DFT results

AgSrO2 in P4/mmm, no. 123 was studied in r²SCAN+rVV10, from the optical spectrum, where its Drude plasma frequency equals 4.59 eV.
Sn2MgSrO6 in P-31m, no. 162 was studied in HSE06, where its cell volume per atom equals 14.7 Å3/atom.
NH4SiH2Cl in P-1, no. 2 was studied in the Bethe-Salpeter equation (on r²SCAN's bands), where its BSE-calculated electron–hole binding energy of the lowest-lying spin-singlet exciton equals 1.064 eV, its energy offset ΔE of the lowest optically bright exciton from the lowest singlet state equals 0.000 meV, its splitting between the lowest singlet and the first non-dark singlet equals 0.000 meV, its total oscillator strength per unit volume of the lowest-energy bright exciton equals 4.24 per nm³, its polarization-maximized oscillator strength of the lowest bright excitonic transition equals 12.7 per nm³ and its singlet–triplet energy gap ΔE_ST equals 296.0 meV.
CuNiFeGe in Pmmm, no. 47 was studied in r2SCAN, where its cell volume per atom equals 11.9 Å3/atom.
Mn4ThAs4 in P2/m, no. 10 was studied in r2SCAN, where its enthalpy of formation equals -0.65 eV per atom.
Within PBEsol, fully quasi-harmonic, δ-YH2 in Fm-3m is found to have a mean linear thermal expansion coefficient at 300 K (full QHA, PBEsol) of 7.1 ppm/°C.
Within HSE06, WIn2Ba3O9 in P-3m1, no. 164 is found to have a total magnetic moment per atom of 0.00 μB/atom.
AgK2PBr6 in R-3, no. 148 was studied in r²SCAN+rVV10, where its enthalpy of formation equals -0.99 eV per atom.